{"compound": "Mg3Co2", "space_group": "P4132", "method": "DFT-r2SCAN", "calculated density [g/cm^3]": 4.07, "cohesive energy [eV atom⁻¹]": 2.82, "N(EF) [per eV per atom]": 0.477}
{"compound": "K2InCr2HfSe8", "space_group": "C2", "method": "DFT-r2SCAN", "V/N [A^3/atom]": 28}
{"compound": "NiIrIn3", "space_group": "P21/m", "system": "(2 0 1)-oriented surface", "method": "DFT-r2SCAN", "r2SCAN molecular adsorption energy of H2S [eV]": -0.81}
{"compound": "silicon carbide", "space_group": "P21", "method": "r2SCAN, without spin-orbit coupling, over all directions", "me* [m_e]": 0.42, "experimental value": "SiC (α, wurtzite, P63mc): electron mass 0.6 m_e"}
{"compound": "molybdenum trioxide", "space_group": "P63/m", "system": "(21-30)-oriented surface", "method": "DFT-r2SCAN", "E_surf [J/m²]": 0.3}
{"compound": "SrSn", "space_group": "Cmcm", "system": "(0 1 0)-oriented surface", "method": "DFT-r2SCAN", "E_surf [J/m²]": 0.4}
{"compound": "KZnHTe", "space_group": "P63mc", "method": "DD-r2SCANH with spin-orbit coupling", "DD-r²SCANH direct–fundamental gap difference Eg,dir − Eg [eV]": 0.00}
{"compound": "AlIrV2O8", "space_group": "C2/m", "method": "r2SCAN+U", "compression modulus [GPa]": 116}
{"compound": "La3Mg3Ni2Ag", "space_group": "P-62m", "system": "(20-21)-oriented surface, NSP calculation", "method": "DFT-PBEsol", "E_surf [J/m²]": 1.0}
{"compound": "LiTiTa3N5", "space_group": "C2", "system": "dilute solid solution of oxygen", "method": "DFT-r2SCAN", "heat of solution of oxygen on the nitrogen sublattice [eV]": -5.34, "solution energy of O on the N site at saturation [eV]": -0.27, "ΔV per O-for-N substitution [Å³]": -0.9}
{"compound": "AgPt5F28", "space_group": "P-1", "method": "DFT-r2SCAN", "calculated density [g/cm^3]": 4.91, "signed distance to the hull of all other phases (positive above) [meV per atom]": 5, "cohesive energy [eV atom⁻¹]": 2.96, "N(EF) [per eV per atom]": 0.45}
{"compound": "Sr4Mg2RuO4", "space_group": "I4/mmm", "method": "r2SCAN+rVV10", "magnetization M [Bohr magnetons per atom]": 0.0}
{"compound": "Ta4CN3", "space_group": "P63/mmc", "system": "compare: mixture", "method": "DFT-PBEsol", "Eg (PBEsol) [eV]": 0.00}
{"compound": "Tl3ReO5", "space_group": "P21", "method": "DFT-r2SCAN", "compression modulus [GPa]": 13}
{"compound": "Zr2Ni5Rh", "space_group": "Amm2", "method": "DFT-r2SCAN", "theoretical band gap Eg [eV]": 0.0}
{"compound": "CsBa2Ac8Al7Ti2Ta2O34", "space_group": "P4/mmm", "method": "DFT-HSE06", "theoretical minimum vertical gap between the valence and conduction bands [eV]": 3.41}
{"compound": "AcRh", "space_group": "P63/mmc", "method": "DFT-PBEsol", "E_f [eV atom⁻¹]": -0.6}
{"compound": "KCo3O6", "space_group": "Pmm2", "method": "DFT-r2SCAN", "modulus of elasticity in shear [GPa]": 30, "Young's modulus E [GPa]": 78}
{"compound": "La3BN", "space_group": "Pnma", "system": "(121) surface", "method": "DFT-r2SCAN", "E_surf [J/m²]": 0.8}
{"compound": "Ti4Fe3Co", "space_group": "R-3m", "system": "(01-15)-oriented surface", "method": "DFT-r2SCAN", "electron work function [eV]": 4.0}
{"compound": "TiFeCo", "space_group": "Imma", "system": "(0 1 0)-oriented surface", "method": "DFT-r2SCAN", "E_surf [J/m²]": 2.5}
{"compound": "Ni10CuZn7TlTe2", "space_group": "I4mm", "method": "DFT-r2SCAN", "theoretical band gap Eg [eV]": 0.0}
{"compound": "Lu2PtGe", "space_group": "P21/m", "method": "DFT-r2SCAN", "V/N [A^3/atom]": 21}
{"compound": "Sr3Cu2Ge3", "space_group": "Cmcm", "method": "DFT-r2SCAN", "E_f [eV atom⁻¹]": -0.5}
{"compound": "Ta18N29", "space_group": "Cm", "system": "no spin", "method": "DFT-r2SCAN", "calculated density [g/cm^3]": 9.95, "cohesive energy [eV atom⁻¹]": 7.24, "N(EF) [per eV per atom]": 0.105}
{"compound": "lithium beryllium silicate", "space_group": "I-42m", "system": "(1 1 0)-oriented surface", "method": "r2SCAN+rVV10", "E_surf [J/m²]": 1.4}
{"compound": "BaNbF7", "space_group": "Pa-3", "method": "DFT-r2SCAN", "theoretical band gap Eg [eV]": 5.6}
{"compound": "NbCuAg", "space_group": "Cmme", "system": "(001) surface, slab: large", "method": "RPBE", "adsorption energy of atomic oxygen at the GGA-RPBE level [eV]": 2.23}
{"compound": "Mg2CdS3", "space_group": "Cmc21", "method": "r2SCAN+rVV10", "V/N [A^3/atom]": 23}
{"compound": "Zn7Sb16TeF64", "space_group": "C2/m", "method": "rev-vdW-DF2", "magnetization M [Bohr magnetons per atom]": 0.0}
{"compound": "KSb", "space_group": "P21/c", "method": "DFT-HSE06", "theoretical band gap Eg [eV]": 1.2, "experimental value": "band gap 0.9 eV"}
{"compound": "stannite copper zinc germanium sulfide", "space_group": "I-42m", "system": "(1 1 0)-oriented surface", "method": "DFT-r2SCAN", "remark": "may be polar", "E_surf [J/m²]": 0.6}